DFT results

At the r²SCAN on HSE06 geometries level, Tc on Hf's site in monoclinic HfO2 [P21/c] (charge 0, spin 3/2, about C1 symmetry, nucleus: O with 3 Hf at 2.07 to 2.13 Å, 2.71 Å from the atom with the most spin) (remark: in a test radical the isotropic part was over 25% off the all-electron value) shows a ¹⁷O isotropic hyperfine coupling constant of -7.98 MHz and an anisotropic ¹⁷O hyperfine coupling constant b (A∥ = a + 2b) of -2.24 MHz.

According to HSE06, a defect pair of substitutional Ti on the Zr site and substitutional Si on the Zr site in baddeleyite (zirconia) (charge +1, spin 1/2, about C1 symmetry, nucleus: O with 3 Zr at 2.03 to 2.21 Å, 2.79 Å from the atom with the most spin) (remark: a lower, rearranged state exists) has a ¹⁷O isotropic hyperfine coupling constant of -4.38 MHz, an anisotropic ¹⁷O hyperfine coupling constant b (A∥ = a + 2b) of -4.16 MHz, an e²qQ/h for ¹⁷O of -0.56 MHz, an asymmetry parameter of the electric-field-gradient (EFG) tensor of 0.25, a spin-up minus spin-down electron count in the atom's Voronoi cell of 0.023 electrons and a s-orbital spin population in the atom's PAW sphere of 0.001 electrons.

According to r²SCAN on HSE06 geometries, substitutional S on the O site in HZO (HfZrO4) [No. 7] (polar orthorhombic phase, Hf and Zr in alternate (001) planes, charge -1, spin 1/2, on the O site with 1 Hf and 2 Zr at a mean 2.11 Å, about C1 symmetry, nucleus: O with 2 Zr at 2.01 to 2.28 Å and 1 Hf at 2.07 Å, 2.28 Å from the atom with the most spin) (remark: in a test radical the isotropic part was over 25% off the all-electron value) has a ¹⁷O isotropic hyperfine coupling constant of -7.67 MHz and an anisotropic ¹⁷O hyperfine coupling constant b (A∥ = a + 2b) of -1.95 MHz.

According to PBEsol on HSE06 geometries, a defect pair of substitutional Zr on the Al site and substitutional Zn on the Al site in α-alumina [No. 167] (charge +1, spin 1/2, about C1 symmetry, nucleus: O with 3 Al at 1.86 to 2.02 Å, with the most spin) has a ¹⁷O isotropic hyperfine coupling constant of -22.9 MHz, an anisotropic ¹⁷O hyperfine coupling constant b (A∥ = a + 2b) of -74.5 MHz, an e²qQ/h for ¹⁷O of -7.48 MHz and a spin-up minus spin-down electron count in the atom's Voronoi cell of 0.474 electrons.

At the DD-PBE0 on HSE06 geometries level, a defect pair of Na in an interstitial position and substitutional N on the O site in quartz (silica) [No. 154] (charge +1, spin 1/2, about C1 symmetry, nucleus: O with 2 Si at 1.59 to 1.62 Å, 2.74 Å from the atom with the most spin) shows a ¹⁷O isotropic hyperfine coupling constant of -1.06 MHz, an anisotropic ¹⁷O hyperfine coupling constant b (A∥ = a + 2b) of -2.00 MHz, an e²qQ/h for ¹⁷O of -4.93 MHz and a spin-up minus spin-down electron count in the atom's Voronoi cell of 0.009 electrons.

According to HSE06, a defect pair of substitutional S on the O site and substitutional S on the O site in monoclinic gallium oxide (charge +1, spin 1/2, on the O site with 3 Ga at a mean 1.91 Å and the O site with 3 Ga at a mean 1.91 Å, about Ci symmetry, nucleus: O with 3 Ga at 1.84 to 1.95 Å, 3.14 Å from the atom with the most spin, mean of 2 alike) (remark: this charge is never the stable one) has a ¹⁷O isotropic hyperfine coupling constant of -7.12 MHz, an anisotropic ¹⁷O hyperfine coupling constant b (A∥ = a + 2b) of -2.36 MHz, an e²qQ/h for ¹⁷O of 5.36 MHz, an asymmetry parameter of the electric-field-gradient (EFG) tensor of 0.58, a spin-up minus spin-down electron count in the atom's Voronoi cell of 0.014 electrons and a s-orbital spin population in the atom's PAW sphere of 0.001 electrons.